First-principles data

formula & case & functional & remark & log10 of the uptake selectivity for W(110) over Si₃N₄ (ratio of rates) at 150 °C & log10 of the uptake selectivity for W(110) over Si₃N₄ (ratio of rates) at 250 °C & log10 of the uptake selectivity for W(110) over Si₃N₄ (ratio of rates) at 350 °C \\
\hline
bare W(110) versus amorphous Si3N4 with 4.3 NH2 and 4.3 NH per nm² & initial uptake of bis(diethylamino)silane after the inhibitor (dimethylamino)trimethylsilane (100 Pa; a layer with a one-molecule gap in each cell wherever it stays), precursor at 10 Pa & transition-state theory on rev-vdW-DF2//r2SCAN+rVV10 (no better than guessing on published processes) & this method missed its lab check on sticking probabilities; first steps on ideal surfaces, not a film's selectivity; one patch of a glass that a learned potential made; the slab has a lower form; this approach missed its lab check on selectivity; uptake on W(110) may be too high & 13.5 & 12.4 & 11.6 \\